DFT results

a rhombohedral GaInPSb(11-20) slab in R3m (4.3 Å thin film) was studied in DFT (PBEsol), where its computed band gap equals 1.58 eV.
Within optB86b-vdW, orthorhombic AgCuCo2 in Pmm2 is found to have a computed band gap of 0.00 eV.
CdI2-type platinum diselenide was studied in r2SCAN+rVV10, where its computed band gap equals 0.00 eV. In experiments on PtSe2 (1T, P-3m1), the band gap is 0.62 eV (film, bilayer, scanning tunneling spectroscopy).
Within HSE06 hybrid DFT, a tetragonal Sn4PbSe5(1 0 0) slab in I4/mmm (8.6 Å thin film) is found to have a computed band gap of 1.30 eV.
A nanosheet of SnSiS2Se2 was studied in HSE06@PBE, where its computed band gap equals 0.79 eV.
Within revPBE+D3(BJ), the (101) surface of CuO in P42/mmc (10.2 Å film) is found to have a computed band gap of 0.00 eV.
Within HSE06 hybrid DFT, a rhombohedral AlInPAs(11-20) slab in R3m (8.1 Å thin film) is found to have a computed band gap of 1.92 eV.
A nanosheet of monoclinic silver tetrachloroaluminate (AgAlCl4) in C2/m (2-layer) was studied in HSE06@PBE, where its computed band gap equals 4.65 eV.
Within HSE06@PBE, the (010) surface of Ga2GeSiO7 in Cm (8.1 Å film) is found to have a computed band gap of 3.54 eV.
a cubic AuLa(1 1 0) slab in Pm-3m (15.8 Å thin film) was studied in RPBE, where its computed band gap equals 0.00 eV.
Within DFT-LDA, a dhcp aluminum(10-10) slab in P6_3/mmc (7.4 Å thin film) is found to have a computed band gap of 0.00 eV. As measured, bulk Al (phase not stated) has a band gap of 0 eV (a metal, no gap).
rhombohedral GaAlN2 in R-3m was studied in DFT (PBE), where its computed band gap equals 2.17 eV.